DFT results

RuTi₂Mg₃ (space group P4/mmm, No. 123), constrained to the Mg₃Sc₂Ru lattice by TM => density of states within about 0.2 eV of the Fermi level 1.031 states/eV per atom
Pd₂Nb (space group Immm, No. 71) by DFT (PBEsol) => density of states within about 0.2 eV of the Fermi level 0.609 states/eV per atom, mean Fermi velocity 5.575 10⁵ m/s, Drude plasma energy (mean over directions) 6.055 eV, resistivity times mean free path, ρλ (mean over directions) 8.160 10⁻¹⁶ Ω m²
HfPbSi2CGe3 (space group Cm) by BEEF-vdW => density of states within about 0.2 eV of the Fermi level 0.203 states/eV per atom
SnInAg₂ (space group Amm2, No. 38) by SG4 => density of states within about 0.2 eV of the Fermi level 0.331 states/eV per atom, mean Fermi velocity 9.492 10⁵ m/s
GaIn₂Te₃ (space group P-3m1, No. 164), +2% biaxial strain parallel to (0001), zero out-of-plane strain by DFT (PBEsol) => density of states within about 0.2 eV of the Fermi level 0.402 states/eV per atom, Drude plasma energy (mean over directions) 5.410 eV, Drude plasma energy (in the basal plane) 5.419 eV, resistivity times mean free path, ρλ (mean over directions) 15.38 10⁻¹⁶ Ω m², resistivity times mean free path, ρλ (in the basal plane) 15.21 10⁻¹⁶ Ω m², resistivity times mean free path, ρλ (along c) 15.73 10⁻¹⁶ Ω m²
ordered Zr₀.₂Ti₀.₈C (space group I4/m, No. 87) by HSE06 hybrid DFT => density of states within about 0.2 eV of the Fermi level 0.101 states/eV per atom
AuAsTe₄ (space group C2/m, No. 12) by SCAN+rVV10 => density of states within about 0.2 eV of the Fermi level 0.449 states/eV per atom
RuCrZrTa (space group P4mm, No. 99), constrained to the TaNbCrRu lattice by DFT (PBEsol) => density of states within about 0.2 eV of the Fermi level 0.713 states/eV per atom, mean Fermi velocity 3.950 10⁵ m/s, spin polarisation near the Fermi level -4.65 %, largest spin moment on one atom 0.449 μB
Zr2CuAs4 (space group P-4m2), +1.5% biaxial strain in the (001) plane by r2SCAN+SOC => density of states within about 0.2 eV of the Fermi level 0.218 states/eV per atom, energy relative to the unstrained cell 3.967 meV/atom, mean in-plane stress, positive in tension 2.320 GPa
Al₆Zr₂Sc (space group P6/mmm, No. 191) by SCAN+rVV10 => density of states within about 0.2 eV of the Fermi level 0.352 states/eV per atom
GaPtSi (space group F-43m, No. 216) by DFT (PBEsol) => density of states within about 0.2 eV of the Fermi level 0.339 states/eV per atom, mean Fermi velocity 9.213 10⁵ m/s, shear modulus (Hill average) 23.71 GPa, Young's modulus (Hill average) 67.51 GPa, elastic constant C11 170.7 GPa, elastic constant C12 136.0 GPa
CuNaFrPo₂ (space group I-4m2, No. 119) by DFT (PBEsol) => density of states within about 0.2 eV of the Fermi level 0.614 states/eV per atom
Mo5W3 (space group P4/mmm) by vdW-DF-cx => density of states within about 0.2 eV of the Fermi level 0.505 states/eV per atom
SnAgY (space group F-43m, No. 216) by rev-vdW-DF2 => density of states within about 0.2 eV of the Fermi level 0.138 states/eV per atom
ZnLiRbF₆ (space group P312, No. 149) by r2SCAN+SOC (remark: doubtful: a missing or small moment may come from starting with too little spin, or none) => density of states within about 0.2 eV of the Fermi level 1.140 states/eV per atom
InMg₂ (space group P-62m, No. 189), constrained to the Mg₂Ge lattice by vdW-DF2 => density of states within about 0.2 eV of the Fermi level 0.508 states/eV per atom
AlNi₆Hf (space group P4/mmm, No. 123), constrained to the HfNi₆Sn lattice by DFT-LDA => density of states within about 0.2 eV of the Fermi level 0.767 states/eV per atom
LaPdCu2 (space group R3m) by DFT (PBEsol) => density of states within about 0.2 eV of the Fermi level 0.510 states/eV per atom, mean Fermi velocity 4.150 10⁵ m/s
ordered W₀.₅Mo₀.₅Si (space group Imm2, No. 44), constrained to the WTiSi₂ lattice by HSE06 hybrid DFT => density of states within about 0.2 eV of the Fermi level 0.587 states/eV per atom, mean Fermi velocity 5.937 10⁵ m/s
GaMnSi (space group I4/mmm, No. 139), +2% biaxial strain parallel to (001), zero out-of-plane strain by HISS => density of states within about 0.2 eV of the Fermi level 0.165 states/eV per atom, energy relative to the unstrained cell 12.77 meV/atom, mean in-plane stress, positive in tension 7.533 GPa
ordered RuGe₀.₅Si₀.₅ (space group Fm-3m, No. 225) by WC => density of states within about 0.2 eV of the Fermi level 0.179 states/eV per atom, mean Fermi velocity 8.523 10⁵ m/s
Pt₅LaP (space group P4/mmm, No. 123) by DFT (PBEsol) => density of states within about 0.2 eV of the Fermi level 0.359 states/eV per atom, shear modulus (Hill average) 41.81 GPa, Young's modulus (Hill average) 116.9 GPa, elastic constant C11 252.1 GPa, elastic constant C12 207.3 GPa, elastic constant C13 131.8 GPa
In₃N₂As (space group I-4m2, No. 119) by HSE06 hybrid DFT => density of states within about 0.2 eV of the Fermi level 0.109 states/eV per atom
InLi₂Ca (space group Fm-3m, No. 225) by AM05 => density of states within about 0.2 eV of the Fermi level 0.663 states/eV per atom, mean Fermi velocity 4.083 10⁵ m/s
tetragonal germanium arsenide by HISS => density of states within about 0.2 eV of the Fermi level 0.179 states/eV per atom, mean Fermi velocity 17.91 10⁵ m/s
Co₄Cr₃Ge₂ (space group P-3m1, No. 164) by PBEsol+SOC => density of states within about 0.2 eV of the Fermi level 0.917 states/eV per atom, largest spin moment on one atom 2.161 μB, largest orbital moment on one atom, in size 0.042 μB
Al₅CuCo₂ (space group Pm, No. 6) by DFT (PBEsol) => density of states within about 0.2 eV of the Fermi level 0.374 states/eV per atom, shear modulus (Hill average) 69.05 GPa, Young's modulus (Hill average) 177.2 GPa, Poisson's ratio (Hill average) 0.283, longitudinal speed of sound in a polycrystal 6.707 km/s, transverse speed of sound in a polycrystal 3.689 km/s
Ta₃Hf₂N₄ (space group P-3m1, No. 164), constrained to the Hf₂Zr₃N₄ lattice by r2SCAN meta-GGA => density of states within about 0.2 eV of the Fermi level 0.359 states/eV per atom
InNi₆V (space group P4/mmm, No. 123) by HSE06 hybrid DFT => density of states within about 0.2 eV of the Fermi level 0.155 states/eV per atom
AgCuCl6 (space group R-3) by DFT (PBEsol) => density of states within about 0.2 eV of the Fermi level 0.785 states/eV per atom, shear modulus (Hill average) 6.45 GPa, Young's modulus (Hill average) 17.62 GPa, elastic constant C11 29.32 GPa, elastic constant C12 11.15 GPa, elastic constant C13 21.75 GPa
W₃Ta₅ (space group P4/mmm, No. 123) by DFT-LDA => density of states within about 0.2 eV of the Fermi level 0.842 states/eV per atom
ScZr4Mg (space group Cmmm) by HSE12s => density of states within about 0.2 eV of the Fermi level 0.819 states/eV per atom